Computed values

clean InP(111)A-2×2, reaction GaCl3(g) → GaCl2* + Cl* (dissociative adsorption; GaCl2 goes to the P atom and Cl to the In atom) at two bonded surface atoms (bare In and bare P), 1.80 nm² cell | r2SCAN+rVV10 | transition-state interatomic distance of the Ga–P bond made in the reaction 2.34 Å | transition-state interatomic distance of the Cl–In bond made in the reaction 2.60 Å | TS bond length of the Ga–Cl bond that is cleaved 2.48 Å | lower bound on the imaginary vibrational wavenumber of the transition state 42 cm-1